Q: What does r2SCAN+rVV10 give for Pbca HfO2(001) on Cmcm CsCuO(100)?
A: The work of separation is 0.931 J/m², the shortest distance across is 2.02 Å and the interface dipole is 2.56 eV.

Q: What does r2SCAN+rVV10 give for orthorhombic Pd₃Te₂(010)/tetragonal Sr₃Ti₂O₇(001)?
A: The shortest distance across is 2.27 Å and the interface dipole is 2.31 eV.

Q: What does r2SCAN+rVV10 give for wurtzite-stannite Cu₂MgSiSe₄(110)/orthorhombic CaH₂(100)?
A: The work of separation is 0.554 J/m², the shortest distance across is 1.58 Å and the interface dipole is 0.419 eV.

Task: estimate the r2SCAN+rVV10 result for fcc Ag(100)/cubic ScPd₃(100), fit 2.
Answer: work of separation 3.17 J/m², shortest distance across 2.81 Å and contact potential -0.449 eV

Task: estimate the r2SCAN+rVV10 result for orthorhombic Ba₂ZnSb₂(010)/zinc-blende AlSb(110).
Answer: work of separation 0.526 J/m², shortest distance across 2.84 Å and interface dipole -1.78 eV

Task: estimate the r2SCAN+rVV10 with HSE06 band edges result for an orthorhombic Rb₂P₃(001)/tetragonal TeO₂(101) junction.
Answer: valence offset (film less substrate) 3.59 eV and conduction offset (film less substrate) 0.823 eV

Task: estimate the r2SCAN+rVV10 with HSE06 band edges result for Pnnm Pd2B(101) on P21/c La2Si2O7(011) (remark: this method failed a lab check: a barrier's change between two metals on one substrate).
Answer: electron barrier 4.11 eV and hole barrier 2.84 eV

Task: estimate the r2SCAN+rVV10 result for F-43m CdS(111)A on R-3m RbLaS2(0001), fit 2.
Answer: work of separation 0.533 J/m², shortest distance across 2.74 Å and interface dipole 3.67 eV

Q: What does HSE06 with spin–orbit coupling give for Si₀.₅₉₃₇₅Ge₀.₄₀₆₂₅/Si₀.₉₀₆₂₅Ge₀.₀₉₃₇₅, strained to Si (001)?
A: The electron barrier from the first layer into the second is -0.113 eV, the hole barrier from the first layer into the second is 0.328 eV, the calculated first layer's gap is 0.831 eV and the calculated second layer's gap is 1.05 eV.

Q: What does r2SCAN+rVV10 give for P63/mmc MoS2(0001) on Fm-3m PbTe(111), fit 2?
A: The work of separation is 0.297 J/m², the shortest distance across is 3.19 Å and the interface dipole is 0.298 eV.

Task: estimate the r2SCAN+rVV10 result for bcc Cr(100)/α2-Ti₃Al(101̄0).
Answer: work of separation 3.79 J/m², shortest distance across 2.51 Å and contact potential -0.386 eV

Task: estimate the r2SCAN+rVV10 with HSE06 band edges result for hexagonal MoS₂(0001) contacted by rock-salt NdTe(100) (remark: this method failed a lab check: a barrier's change between two metals on one substrate; 4f levels left out).
Answer: electron barrier 0.460 eV and hole barrier 0.987 eV

Q: What does r2SCAN+rVV10 give for orthorhombic AlInN₂(110) [wurtzite (10-10)]/monoclinic HfO₂(101̄)?
A: The work of separation is 2.43 J/m², the shortest distance across is 1.81 Å and the interface dipole is -0.500 eV.

Task: estimate the r2SCAN+rVV10 with HSE06 band edges result for I-42d ZnSnP2(110) on Fm-3m SrF2(110).
Answer: valence offset (film less substrate) 5.14 eV and conduction offset (film less substrate) -2.21 eV

Q: What does r2SCAN with HSE06 band edges give for amorphous ZrO₂ covered by Sb₃Ru (remark: a learned potential made the glass; doubtful)?
A: The hole barrier is 3.30 eV.

Task: estimate the r2SCAN+rVV10 result for Pnma GeS(100) on Pnma SrZnO2(001).
Answer: work of separation 0.747 J/m², shortest distance across 2.02 Å and interface dipole 1.35 eV